DFT results

compound  space group  case  method  remark  isotropic part of the ²⁹Si hyperfine tensor [MHz]  ²⁹Si anisotropic hyperfine parameter b (with A∥ = a + 2b) [MHz]
4H-SiC  P63mc  vacancy of C next to a vacancy of C, 4H polytype, charge -1, spin 1/2, on the quasi-cubic site of C and the quasi-cubic site of C, about C1 symmetry, nucleus: Si with 4 C at 1.88 to 1.89 Å, 3.05 Å from the atom with the most spin  hybrid DFT (HSE06)  the isotropic part lacks core polarization  -26.7  -2.32
beta-silicon nitride  P6₃/m  V_{N}–Mg_{Si} complex, charge 0, spin 1/2, on the N site with 3 Si at a mean 1.73 Å, about Cs symmetry, nucleus: Si with 4 N at 1.72 to 1.76 Å, 4.75 Å from the atom with the most spin, mean of 2 alike  DD-PBE0 on HSE06 geometries  this charge is never the stable one; the isotropic part lacks core polarization  -6.71  -0.44